Calculated properties

We ran ωB97M-V//r2SCAN+rVV10 with a CCSD(T) cluster correction on the ligand transfer F* + Al(CH3)2(OCH3) → OCH3* + AlF(CH3)2, which hands OCH3 to a top Si atom (originally bonded to 3 O and 1 F) on α-cristobalite SiO2(101) slab with a surface concentration of 4.9 F atoms per nm² (1.63 nm² cell) (remark: r2SCAN+rVV10 missed its lab check on barriers; no saddle was found) and found that its activation energy Ea, referenced to the adsorbed state is 0.87 eV and its highest overall barrier between any state and a later state, with the desorption step counted is 0.87 eV.